formula; space group; system; method; remark; result
tetragonal Cs5HI4; P4/m; -; r2SCAN+rVV10; -; "CB to CB+1 separation ΔE at the CBM k-point 0.02 eV; closest approach in energy of the top valence band to the next lower band around the VBM 1.12 eV; hole effective mass in the lightest direction 3.07 m₀; mh* along the heaviest direction 7.90 m₀; energy separation between the VBM and the opposite-spin valence band edge 0.00 eV; VB1–VB2 splitting at the VBM 1.42 eV"
monoclinic Bi17CmSb6Se36; Pm; -; r2SCAN+rVV10; the magnetic order is undecided; "largest local moment 6.74 Bohr magnetons; Js 0.05 T; energetic preference for ferromagnetism over the lowest-lying alternative ordering 0.0 meV per magnetic atom"
trigonal barium tantalum oxide (BaTa2O6); P-31m; -; DFT (r2SCAN); -; ΔHf -3.3 eV atom⁻¹
orthorhombic calcium actinium germanide (CaAcGe3); Cmcm; (170) surface; DFT (r2SCAN); -; electron work function 3.5 eV
trigonal Ni2VRe2SbO14; P3; -; r2SCAN+U+rVV10; -; ΔHf -1.7 eV atom⁻¹
marcasite LiO2; Pnnm; (101) surface; DFT (r2SCAN); -; surface energy σ 0.3 J m-2
cubic lithium iridium arsenide (Li4Ir7As6); Im-3m; -; DFT (r2SCAN); -; ΔHf -0.5 eV atom⁻¹
tetragonal cobalt manganese oxide (Co3Mn4O14); P4_2/mnm; -; r2SCAN+U+rVV10; -; bulk modulus K 264 GPa
triclinic CsSiTe2; P1; -; DFT (r2SCAN); -; calculated band-gap energy 2.1 eV
triclinic titanium tin tungsten oxide (Ti15Sn4WO40); P1; -; r2SCANh; -; ΔHf -3.0 eV atom⁻¹
chalcopyrite ZnSnN2; -; -; the study of doping limits (r2SCAN+rVV10, against HSE06's band edges); -; "p-type pinning energy relative to the VBM 0.87 eV; n-type doping limit (E_CBM − EF) -1.14 eV"
hexagonal tungsten nickel phosphide (WNi2P4); P-6m2; (10-12) surface, no spin; DFT (r2SCAN); -; surface energy σ 1.2 J m-2
Ba6PdBi2; P-62m; -; r2SCAN+rVV10; the magnetic order is undecided; "largest local moment 0.06 Bohr magnetons; Js 0.03 T; abs((N_↑ − N_↓)/(N_↑ + N_↓)) at EF 5 %; energetic preference for ferromagnetism over the lowest-lying alternative ordering 2 meV per magnetic atom"
rhombohedral Sc2HfO4S; R-3m; -; DFT (r2SCAN); -; "crystallographic density Dx 6.04 g/cc; crystal binding energy relative to isolated atoms 7.06 eV atom⁻¹"
YRh2; P63/mmc; (10-11) surface; DFT (r2SCAN); -; electron work function 3.3 eV
HfAu3; Pmmn; -; DFT (r2SCAN); -; bulk modulus K 168 GPa